[r2SCAN+rVV10] CuIn₂AsSe₂ (I4̄m2): B0 = 63 GPa